Computed values

Task: estimate the r2SCAN result for interstitial B at the RuAl(110)/Si-terminated 3C-SiC(111) interface (most favorable segregation site, 1 solute per 1.64 nm², supercell with 13:20 surface cells, rotation angle 16.1°, in-plane strains in SiC of 0.8% and -1.3%) (remark: an idealized interface, with no sites tried inside the SiC; the host has moments that may be an artifact).
Answer: minimum B-C distance from the solute 1.61 Å, minimum B-Ru distance from the solute 2.05 Å, minimum B-Si distance from the solute 2.06 Å, Bader charge of the boron solute -0.06 e and V_Voronoi of the B solute 8.9 Å³